PBEsol ΔSCF on r2SCAN+rVV10 geometries gives an S atom (bonded to 2 C, and to Co of the surface) of intact adsorbed thiophene on clean Co(0001) surface (1.19 nm⁻² coverage) (remark: its lab check passed, but had no case like this; at best metastable, as a reacted form is lower) a S 2p3/2 core-level binding energy (CLBE, Fermi-level reference, aligned to one measured peak) of 163.52 eV.

DD-RSH-CAM predicts that substitutional Si on the Zn site in ZnTe (zinc telluride) [F-43m] has an off-center distance of the Si dopant, charge state -2 of 1.23 Å.

HSE06 on r2SCAN geometries gives an O atom (bonded to 2 In and 1 Zn; to 3 In and 1 Zn without the defect; 3.37 Å from the defect) at interstitial H (charge +1; as a hydroxyl; nearest metals In at 2.6 Å, In at 2.6 Å, Zn at 2.7 Å, Zn at 2.7 Å and In at 3.0 Å) in amorphous indium gallium zinc oxide with an atomic ratio of In:Ga:Zn = 5:1:6 (remark: such values missed their lab check; a learned potential made the glass) a ¹⁷O NMR quadrupolar coupling parameter C_Q of 1.35 MHz.

r2SCAN-D4//ωB97X-D3(BJ) predicts that an intermediate of the gas-phase ligand exchange Pt(MeCp)(CH3)3 + Al(C2H5)3 → Pt(C2H5)(MeCp)(CH3)2 + Al(C2H5)2(CH3) (singlet, with both the reactant and the product bonds) (remark: not checked against measurements) has an enthalpy relative to the separated reactants at 298 K of 22.1 kJ mol⁻¹.